First-principles data

| crystal | space group | case | theory | remark | lowest optical phonon at the zone centre (negative if imaginary) [cm⁻¹] |
|---|---|---|---|---|---|
| rhombohedral lithium gallium telluride | R3m | - | DFT-PBE | - | 37.55 |
| tetragonal Mg₃Zn₂S₅ | I4/mmm | - | DFT (r2SCAN) | - | 24.42 |
| tetragonal Ca₂FeVO₆ | P4/mmm | - | PET-OMat-S (machine-learned potential) | - | -260.6 |
| 2H-copper indium oxide | - | +3% uniaxial strain along [0001] | DFT-PBE | - | 44.09 |
| anatase-type zirconium oxide | - | - | DFT-PBE | - | 132.8 |
| tetragonal MgLiBi | P4/nmm | - | rev-vdW-DF2 | doubtful | -148.8 |
| Cu3PS4 | Pmn21 | +4.5% shear strain between [100] and [001] | DFT-PBEsol | - | 65.56 |
| RuCoAl2 | P4/mmm | -0.8% biaxial strain in the (001) plane | DFT (r2SCAN) | - | 190.6 |
| CuPt-ordered In₂PAs | R3m | -0.5% uniaxial strain along [0001] | GFN1-xTB (tight binding) | - | 27.96 |
| InGaN2 | P3m1 | -1% biaxial strain in the (0001) plane | GFN1-xTB (tight binding) | - | 78.84 |
| VGa2 | P6222 | - | MACE-MPA-0 (machine-learned potential) | - | 60.60 |
| trigonal Ge₇Si | P3m1 | - | DFT-PBEsol | - | 48.70 |
| hexagonal KLiTe₂ | P6₃/mmc | at 1.5 GPa | DFT (r2SCAN) | - | -40.90 |
| rhombohedral AlInGa₂O₆ | R3 | - | SevenNet-l3i5 (machine-learned potential) | - | 144.2 |
| tetragonal CZTSe | I-42m | at 8 GPa | DFT (r2SCAN) | - | 41.60 |
| orthorhombic SbNbO₄ | Cmmm | - | DFT-PBEsol | - | -203.4 |